Simulation summary

According to DFT (r2SCAN), tetragonal Ag2GaMnS4 [I-4] has a magnetic moment of 0.50 Bohr magnetons per atom.
According to r2SCAN+U+rVV10, trigonal Ag2Cl9CoRb3 [P-3m1] has a magnetic moment of 0.00 Bohr magnetons per atom.
According to DFT (r2SCAN), tetragonal CrPd12Zn3 [P4/mmm] has a magnetic moment of 0.00 Bohr magnetons per atom.
According to r2SCAN+U, triclinic CdCl6CrLi2 [P1] has a magnetic moment of 0.00 Bohr magnetons per atom.
At the r2SCAN+rVV10 level, monoclinic In4Mn4S5Se5 [Cm] shows a magnetic moment of 0.00 Bohr magnetons per atom.
According to r2SCAN+U, trigonal Br6NiPuRb [P-31c] has a magnetic moment of 0.00 Bohr magnetons per atom.
According to r2SCAN+rVV10, monoclinic Cl2F4ReTl2 [C2/m] has a magnetic moment of 0.00 Bohr magnetons per atom.
At the DFT (r2SCAN) level, La2Ni16Al [R3m] shows a magnetic moment of 0.33 Bohr magnetons per atom.
According to r2SCAN+U, orthorhombic ClO4PU [Cmcm] has a magnetic moment of 0.29 Bohr magnetons per atom.
According to DFT (r2SCAN), Rh3PtB [C2/m] has a magnetic moment of 0.45 Bohr magnetons per atom.
At the DFT (r2SCAN) level, tetragonal CrGeRu2 [P4/mmm] shows a magnetic moment of 0.00 Bohr magnetons per atom.
According to DFT (r2SCAN), rhombohedral chromium(III) selenide [R-3c] has a magnetic moment of 1.20 Bohr magnetons per atom.
According to DFT (r2SCAN), orthorhombic CuF4Na [Cmc2_1] has a magnetic moment of 0.00 Bohr magnetons per atom.
According to DFT (r2SCAN), tetragonal Al2FeRu [P4/mmm] has a magnetic moment of 0.00 Bohr magnetons per atom.
According to r2SCAN+U, tetragonal Cs4Np3O12Rb [I4/mmm] has a magnetic moment of 0.00 Bohr magnetons per atom.
According to r2SCAN+rVV10, tetragonal BaLa2MnSe5 [I4/mcm] has a magnetic moment of 0.00 Bohr magnetons per atom.